First-principles data

rev-vdW-DF2 predicts that a neutral Te vacancy (next to 3 As and 3 Ge) in Ge2SbAsTe5 [P3m1] (36-atom cell) has a calculated gap between filled and empty levels of 0.000 eV. LDA gives Bi3SbSe3Te3 [P1] a calculated gap between filled and empty levels of 0.171 eV. HSE06 gives a neutral Ge vacancy (site 1 of 2) in SiGe [P6_3mc] (32-atom cell) (remark: doubtful: the moment doesn't fit the electron count, so bands are partly filled on this k-mesh) a calculated gap between filled and empty levels of 0.000 eV, a net spin moment of the cell of 1 μB and a largest spin moment on one atom of 0.173 μB. B3LYP gives Y substituting for Hf (site 1 of 2) in Hf3ZrO8 [Pmm2] (1 in 6) a calculated gap between filled and empty levels of 0.000 eV and a largest spin moment on one atom of 0.110 μB. r2SCAN predicts that a neutral Ge vacancy (site 3 of 3) in GeSi3 [P1] (24-atom cell) has a calculated gap between filled and empty levels of 0.000 eV. PBEsol predicts that a neutral N interstitial in ScIn4GaN6 [C2/m] (24-atom cell) has a calculated gap between filled and empty levels of 0.000 eV. HSE06 gives SnSi5Ge6 [P3m1] a calculated gap between filled and empty levels of 0.077 eV. LDA gives Cd2HgSeTe2 [P3m1] a calculated gap between filled and empty levels of 0.000 eV. HSE06 gives a P-for-Ge substitution (site 3 of 5) in Si3Ge5 [P3m1] (20% P) a calculated gap between filled and empty levels of 0.000 eV. GFN1-xTB (tight binding) predicts that a neutral Li interstitial in 4H-Ge [P63/mmc] (32-atom cell) has a calculated gap between filled and empty levels of 0.000 eV. PBEsol predicts that a neutral Hg interstitial in HgZnSeTe [P3m1] (36-atom cell) has a calculated gap between filled and empty levels of 0.000 eV. PBEsol0 predicts that IrCo3Si4 [R3] has a calculated gap between filled and empty levels of 0.000 eV. PBE0 predicts that a neutral Al vacancy in zinc-blende AlP [F-43m] (54-atom cell) has a calculated gap between filled and empty levels of 1.779 eV, a net spin moment of the cell of 3 μB and a largest spin moment on one atom of 0.301 μB. PBE+D3(BJ) gives P substituting for S in Bi3Te2S [P-3m1] (1 in 6) a calculated gap between filled and empty levels of 0.000 eV. LDA predicts that Ga8P3As2Sb3 [Pm] has a calculated gap between filled and empty levels of 0.000 eV. PBE predicts that graphite (C) [P6_3/mmc] has a calculated gap between filled and empty levels of 0.000 eV.